compound, system, functional, remark, Gibbs free energy change ΔG on going from the separated reactants to the second TS (Sn–N scission) at 25 °C [kJ/mol]
Sn–N bond cleavage in SnF3-NHSn(OH)3 (a cluster model of an oxidized tin nitride surface) by HF in aqueous solution, "3 additional explicit H₂O, etchant at 1 mol L⁻¹, path starting with binding of the new group at the metal center", r2SCAN-D4/SMD//B3LYP-D4, "this method missed its lab check; no saddle was found, so a constrained structure stands in for it; includes the metal's uptake of water; the metal may hold too few waters; forms with a further bridge, which can be much lower, were left out", -108.7